{"compound": "Hf2CoNiSi2Ge2", "space_group": "Pm", "system": "Pm ordering, 50% unlike pairs", "method": "hybrid DFT (HSE06)", "remark": "doubtful: it includes the strain energy of another functional's geometry", "energy relative to the Pm order with 75% unlike pairs [meV/atom]": 3.238}